Simulation summary

Q: What does DFT-PBEsol give for TiPtHg in P4/nmm?
A: The elastic stiffness constant C33 is 131.3 GPa, the elastic stiffness constant C44 is 47.39 GPa, the Hill-averaged Poisson ratio is 0.367, the vL (polycrystal) is 3.547 km/s, the polycrystalline transverse sound velocity is 1.625 km/s and the Debye temperature ΘD from the average sound velocity is 210.9 K.

Task: estimate the DFT (LDA) result for Sn2Pb3Se2Te3 in R3m (-2.4% uniaxial strain along [1-100], other dimensions held).
Answer: strain energy 5.275 meV/atom and longitudinal stress in uniaxial tension (+) or compression (−) -2.452 GPa

Q: What does DFT-r2SCAN give for W2RuNi in Pmm2 (+2% uniaxial strain along [001])?
A: The lowest optical phonon frequency at Γ (imaginary shown as negative) is 72.67 cm-1.

Task: estimate the DFT-HSE06 result for WAlO4 in C2/m.
Answer: calculated band gap Eg 2.34 eV

Q: What does PET-OMAD-S (machine-learned potential) give for La2PdZn in Amm2 (remark: doubtful: it relaxed to a cell whose proportions differ from the given one's by over 8%)?
A: The heat of formation is -0.57 eV atom⁻¹.

Q: What does DFT-PBEsol give for Hf2TiNbN in P4/mmm?
A: The V/N is 16.1 Å³ per atom.

Q: What does DFT-HSE06 give for Zn6S3Te2Se in C2?
A: The calculated band gap Eg is 2.17 eV.

Q: What does DFT-PBEsol give for ZrSe2 in C2/m?
A: The incompressibility is 44 GPa.